SevenNet-l3i5 (machine-learned potential) predicts that the point defect Co_Ir[0] in CoIrW6 (Pm-3) (supercell size: 32 atoms, reference: pure elements) has a defect formation enthalpy ΔHf of 0.84 eV.

DFT-r2SCAN gives SnAl4SiTe2 (I-4) a volume per atom of 28.3 Å³/atom.

r²SCAN+D3(BJ) gives the point defect Cl_O in AgNCO (P21/m) (substituted fraction x = 1/8) (remark: doubtful) a relative change in volume per atom of 1.102 %.

DFT-PBEsol predicts that the point defect Ca_i[0] in SnCa3Se4 (Cmmm) (supercell size: 32 atoms, reference: pure elements) has a defect formation enthalpy ΔHf of 1.21 eV.